Simulation summary

- C54-TiSi2, +1.5% (001) biaxial strain: r2SCAN density of states within about 0.2 eV of the Fermi level 0.342 states/eV per atom
- MgCd2O3 (Cmc21): MACE-MPA-0 (machine-learned potential) energy of formation -1.69 eV per atom
- MgCd2S3 (P63mc): PET-OMAD-S+D3(BJ) (machine-learned potential) volume 23.3 Å³ per atom
- Ti3SeS2 (P-6m2): rSCAN (remark: doubtful: it includes the strain energy of another functional's geometry) energy of formation -1.53 eV per atom
- ordered Mg0.375Zn0.625O (Pm), Pm site ordering, fraction of unlike pairs = 46%: LDA lattice constant a 7.555 Å, lattice constant b 3.224 Å, lattice constant c 7.555 Å, density 4.781 g/cm³, mean distance to the nearest neighbour 1.948 Å, β of the conventional cell 94.97 °
- Mg4GeSiO8 (P3m1), [0001] axis strained uniaxially by -0.8%: PBEsol volume 10.7 Å³ per atom
- Mg3CdZn2O6 (P3m1): PBE energy of formation -1.95 eV per atom
- Rb2AgInCl6 double perovskite (Fm-3m): PBEsol volume 27.3 Å³ per atom
- Au (Fm-3m): PBE lattice constant a 4.156 Å, density 18.23 g/cm³, mean distance to the nearest neighbour 2.939 Å, shortest distance from Au to its first shell of neighbours 2.939 Å, longest distance from Au to its first shell of neighbours 2.939 Å [lab value: a = 4.078 Å (fcc, 298 K), density = 19.3 g/cm³ (pure)]
- Bi2SnSb2Te7 (P-3m1), at 1.5 GPa: PET-OMat-S+D3(BJ) (machine-learned potential) lowest optical phonon at the zone centre (negative if imaginary) 21.85 cm⁻¹
- w-AlN: r2SCAN lowest optical phonon at the zone centre (negative if imaginary) 249.5 cm⁻¹
- Ga3Al3Sb2N4 (Cm): PET-OMat-S (machine-learned potential) lowest optical phonon at the zone centre (negative if imaginary) 94.01 cm⁻¹